Simulation summary

At the r2SCAN level, the (100) face of Ti₃Hf₂Si₄ (P2₁/c) shows a workfunction of 4.96 eV. According to r2SCANh, W₁₆Sc₁₅SbN₄₈ (R3) has a volume per atom of 11.6 A^3/atom. At the r2SCAN level, Ga₄Mn₃ (P4/mmm) shows a theoretical energy band gap of 0.00 eV. At the HSE06+D3 level, scheelite-type barium tungstate (I4₁/a) shows a theoretical E_g^dir of 6.48 eV, a theoretical E_g (with SOC) of 6.36 eV, a D_calc of 6.51 g cm⁻³ and an energy relative to competing phases of -71 meV/atom. Experiment gives it a density of 6.4 g/cm³ (tetragonal).